Simulation summary

According to r²SCAN, FO$_{4}$Sb$_{3}$ [P2$_{1}$/c] has a bulk modulus (K) of 22.8 GPa.